Computed values

monoclinic ScIn₇N₈ (space group C2/m, monoclinic) | GFN1-xTB (tight binding) | lowest Γ-point phonon frequency excluding acoustic modes (imaginary reported as negative) 102.1 cm⁻¹
monoclinic W₃Ti₂ (space group C2/m, monoclinic) | PET-MAD-S 1.6 (machine-learned potential) | ΔHf -0.11 eV per atom
tetragonal KLiTe (space group P4/nmm, tetragonal) | LDA | electron band mass 0.23 mₑ
tetragonal WSi2 (space group I4/mmm) | WC | density of states within about 0.2 eV of the Fermi energy 0.084 states/eV per atom